Computed values

## wurtzite GaN in P63mc, O on N's site next to a vacancy of N, in its lowest form at each charge
DD-r2SCAN results
remark: the pair may not be bound; not checked against measurements
relaxation volume ΔV_rel of the +2 charge state, Fermi energy at the valence band edge: 0.3 Å^3
relaxation volume in charge state +2 with the Fermi level at the conduction band minimum: 12.4 Å^3
biaxial strain coefficient of the formation energy ((001) plane, tensile strain positive) in charge state +2, Fermi energy at the valence-band maximum: -64 meV/%
minimum ∂E_form/∂ε over orientations, uniaxial tension along [100] with lateral relaxation, charge state +2, Fermi level at Ev: -31 meV/%
maximum strain derivative of the defect formation energy over orientations, uniaxial tension along [100], charge state +2, Fermi level at the VBM: -6 meV/%

## beta-Ga2O3, F_O–N_O complex, minimum-energy configuration at every charge state
DD-r2SCAN results
remark: the pair may not be bound; not checked against measurements
relaxation volume ΔV_rel of the +2 charge state, Fermi energy at the valence band edge: 5.2 Å^3
relaxation volume in charge state +2 with the Fermi level at the conduction band minimum: 19.6 Å^3
biaxial strain coefficient of the formation energy ((001) plane, tensile strain positive) in charge state +2, Fermi energy at the valence-band maximum: -220 meV/%
strain sensitivity of the charged-state formation energy at the VBM, q = +2, uniaxial tensile stress along [100], signed per unit tensile strain: -102 meV/%

## monoclinic ZrO2 in P21/c, F on O's site next to a vacancy of Zr, in its lowest form at each charge
HSE06 results
remark: not checked against measurements
relaxation volume ΔV_rel of the -3 charge state, Fermi energy at the valence band edge: 6.2 Å^3
relaxation volume in charge state -3 with the Fermi level at the conduction band minimum: 7.9 Å^3
biaxial strain coefficient of the formation energy ((001) plane, tensile strain positive) in charge state -3, Fermi energy at the valence-band maximum: -210 meV/%
strain sensitivity of the charged-state formation energy at the VBM, q = -3, uniaxial tensile stress along [100], signed per unit tensile strain: -145 meV/%

## HfO2 in Pca2_1, #29, H_i–H_i complex, minimum-energy configuration at every charge state
r2SCAN results
remark: not checked against measurements
relaxation volume ΔV_rel of the -2 charge state, Fermi energy at the valence band edge: 6.9 Å^3
relaxation volume in charge state -2 with the Fermi level at the conduction band minimum: 3.3 Å^3
biaxial strain coefficient of the formation energy ((001) plane, tensile strain positive) in charge state -2, Fermi energy at the valence-band maximum: -47 meV/%
strain sensitivity of the charged-state formation energy at the VBM, q = -2, uniaxial tensile stress along [100], signed per unit tensile strain: 64 meV/%